DFT results

* Si: the Si(001) surface with 1 B and 2 Si added, structure 1501f7: PBEsol energy from the start -0.75 eV
* HfO2: monoclinic HfO2 with 1 Ti added, and 1 Hf and 1 O removed, structure 9e8d30: PBEsol energy from the start -0.45 eV